Within PBEsol, rutile VO₂ (at a pressure of 4.5 GPa) is found to have a min. optical phonon freq. at Γ (imag. as negative) of -229.6 cm^-1. AlZnBO₄ (I4̄) (at a pressure of 8 GPa) was studied in HSE06, where its calculated Eg (direct) equals 6.589 eV. Within vdW-DF-C09, SrVO2 (C2/m) is found to have a magnetic moment of 0.0 μ_B/atom. GaInB₂As₄ (Amm2) was studied in PET-MAD-S 1.6 (machine-learned potential), where its atomic volume equals 19 Å³/atom. Within optPBE-vdW, Re4CoNiSn6 (Immm) (remark: doubtful: the cell and its end members may not have kept one structure) is found to have a ΔH_mix relative to Re₂CoSn₃ (Cmmm) and Re₂NiSn₃ (Cmmm) of -6.849 meV/atom. BaSeO₃ (P2₁/m) was studied in HSE06, where its calculated E_gap equals 5.3 eV. Within SevenNet-l3i5 (machine-learned potential), CaK₂GeO₄ (I4̄) (remark: without LO-TO splitting) is found to have a highest optical phonon frequency at Γ of 697 cm^-1. Within HSE06, Sr4H5F3 (P-43m) (remark: doubtful: it includes the strain energy of another functional's geometry) is found to have a ΔH_mix relative to SrF₂ (Fm3̄m) and SrH₂ (Fm3̄m) of 4.006 meV/atom.